[WC] Cs3Bi3S3Te2Se (Cm) (remark: doubtful: it includes the strain energy of another functional's geometry): energy of mixing from CsBiSTe and CsBiSSe in the R3m structure = 9.212 meV/atom
[GGA-PBEsol] Nb4CoP (P4/mcc), As substituting for P, 1 in 4: substitution energy = 1.12 eV
[BLYP] TiFe2Rh, (110) slab, about 8 Å thick, with Mn for the outermost Fe (remark: doubtful): net magnetic moment = 1.24 μB/atom
[GGA-PBEsol] In2PSb (I-42d): bulk modulus = 53 GPa